Calculated properties

We ran r2SCAN meta-GGA on Mn<sub>3</sub>Se<sub>2</sub>S<sub>4</sub> in P3m1 and found that its theoretical density is 4.07 g/cm3, its energy above the lowest-energy combination of other phases is 18 meV/atom, its cohesion energy is 3.69 eV per atom and its D(E<sub>F</sub>) is 0.08 per eV per atom.
When AgIn<sub>2</sub>SbTe<sub>2</sub> in I-4m2 is calculated with r²SCAN+rVV10, the theoretical density is 5.84 g/cm3, the energy above the lowest-energy combination of other phases is 17 meV/atom and the cohesion energy is 2.99 eV per atom.
When MnCoGa in P3m1 is calculated with r2SCAN meta-GGA, the theoretical density is 8.24 g/cm3, the energy above the lowest-energy combination of other phases is 67 meV/atom, the cohesion energy is 3.79 eV per atom and the D(E<sub>F</sub>) is 0.48 per eV per atom.
We ran r2SCAN meta-GGA on Ba<sub>4</sub>BiInO<sub>8</sub> in Cmmm and found that its theoretical density is 6.87 g/cm3, its energy above the lowest-energy combination of other phases is -55 meV/atom and its cohesion energy is 4.89 eV per atom.
We ran r2SCAN meta-GGA on Cs<sub>3</sub>YF<sub>6</sub> in I4/mmm and found that its theoretical density is 3.95 g/cm3, its energy above the lowest-energy combination of other phases is 82 meV/atom and its cohesion energy is 4.64 eV per atom.
When Sr<sub>5</sub>Al<sub>9</sub> in R-3m is calculated with r2SCAN meta-GGA, the theoretical density is 3.20 g/cm3, the energy above the lowest-energy combination of other phases is 0 meV/atom, the cohesion energy is 3.25 eV per atom and the D(E<sub>F</sub>) is 0.41 per eV per atom.
We ran r²SCAN+rVV10 on Ca<sub>2</sub>ZrO<sub>4</sub> in Pbam and found that its theoretical density is 4.26 g/cm3, its energy above the lowest-energy combination of other phases is -6 meV/atom and its cohesion energy is 6.67 eV per atom.
When K<sub>6</sub>Na<sub>2</sub>MnW<sub>6</sub>O<sub>24</sub>·12H<sub>2</sub>O in R-3m is calculated with r²SCAN+U+rVV10, the theoretical density is 3.85 g/cm3 and the energy above the lowest-energy combination of other phases is -2 meV/atom.
We ran r²SCAN+rVV10 on Ho<sub>3</sub>ScO<sub>6</sub> in Ia-3 and found that its theoretical density is 7.65 g/cm3 and its energy above the lowest-energy combination of other phases is 26 meV/atom.
We ran r2SCAN meta-GGA on Ba<sub>2</sub>CuScO<sub>4</sub> in P4/mmm and found that its theoretical density is 5.47 g/cm3, its energy above the lowest-energy combination of other phases is -41 meV/atom and its cohesion energy is 5.72 eV per atom.
We ran r²SCAN+rVV10 on Zn<sub>8</sub>Se<sub>7</sub>S in F-43m and found that its theoretical density is 5.22 g/cm3, its energy above the lowest-energy combination of other phases is 5 meV/atom and its cohesion energy is 3.06 eV per atom.
In experiments on CaH2 (Pnma), the density is 1.9 g/cm³ (distorted PbCl2 type) and the cohesive energy is 2.75 eV per atom. We ran r2SCAN meta-GGA on alpha-calcium hydride and found that its theoretical density is 1.98 g/cm3, its energy above the lowest-energy combination of other phases is -350 meV/atom and its cohesion energy is 2.92 eV per atom.
In the lab, MgSe (phase not stated) shows a density of 4.21 g/cm³ and a cohesive energy of 662 kJ/mol (heats of formation). We ran r²SCAN+rVV10 on zinc-blende MgSe in F-43m and found that its theoretical density is 3.29 g/cm3, its energy above the lowest-energy combination of other phases is 24 meV/atom and its cohesion energy is 3.71 eV per atom.
We ran r²SCAN+rVV10 on Sc2PtSn in P21/m and found that its theoretical density is 8.14 g/cm3, its energy above the lowest-energy combination of other phases is -17 meV/atom, its cohesion energy is 5.53 eV per atom and its D(E<sub>F</sub>) is 0.20 per eV per atom.
When Pr<sub>3</sub>Co<sub>3</sub>Ga in Cmcm is calculated with GGA-PBEsol, the theoretical density is 8.04 g/cm3, the energy above the lowest-energy combination of other phases is 28 meV/atom and the D(E<sub>F</sub>) is 1.05 per eV per atom.
When YZrF7 in P21 is calculated with r2SCAN meta-GGA, the theoretical density is 3.73 g/cm3, the energy above the lowest-energy combination of other phases is 19 meV/atom and the cohesion energy is 6.00 eV per atom.
When Lu4Hf3O12 in P-1 is calculated with r2SCAN meta-GGA, the theoretical density is 9.94 g/cm3, the energy above the lowest-energy combination of other phases is -15 meV/atom and the cohesion energy is 7.56 eV per atom.
We ran r2SCAN meta-GGA on Zr<sub>5</sub>BN<sub>4</sub> in I4/m and found that its theoretical density is 6.92 g/cm3, its energy above the lowest-energy combination of other phases is 20 meV/atom, its cohesion energy is 7.09 eV per atom and its D(E<sub>F</sub>) is 0.26 per eV per atom.
In the lab, AlN (P63mc) shows a density of 3.25 g/cm³ (hexagonal, 293 K) and a cohesive energy of 5.76 eV per atom (heats of formation). When 2H-aluminum nitride is calculated with r2SCAN meta-GGA, the theoretical density is 3.27 g/cm3, the energy above the lowest-energy combination of other phases is -1623 meV/atom and the cohesion energy is 5.82 eV per atom.
When Bi<sub>3</sub>Se<sub>2</sub>S<sub>2</sub> in C2/m is calculated with r²SCAN+rVV10, the theoretical density is 6.86 g/cm3, the energy above the lowest-energy combination of other phases is 133 meV/atom, the cohesion energy is 3.01 eV per atom and the D(E<sub>F</sub>) is 0.38 per eV per atom.
Experimentally, Cu2CdSnSe4 (I-42m) has a density of 5.77 g/cm³ (tetragonal). When stannite copper cadmium tin selenide is calculated with r2SCAN meta-GGA, the theoretical density is 5.71 g/cm3, the energy above the lowest-energy combination of other phases is 7 meV/atom and the cohesion energy is 3.23 eV per atom.
We ran HSE06 hybrid DFT on Nd<sub>5</sub>Co<sub>2</sub>O<sub>12</sub> in C2/m and found that its theoretical density is 6.52 g/cm3 and its energy above the lowest-energy combination of other phases is 88 meV/atom.
We ran r2SCAN meta-GGA on AgGaAl<sub>4</sub>S<sub>8</sub> in P-42m and found that its theoretical density is 2.96 g/cm3, its energy above the lowest-energy combination of other phases is 16 meV/atom and its cohesion energy is 4.18 eV per atom.
We ran r2SCAN meta-GGA on Li<sub>4</sub>SrP<sub>2</sub> in R-3m and found that its theoretical density is 2.36 g/cm3, its energy above the lowest-energy combination of other phases is -13 meV/atom and its cohesion energy is 3.09 eV per atom.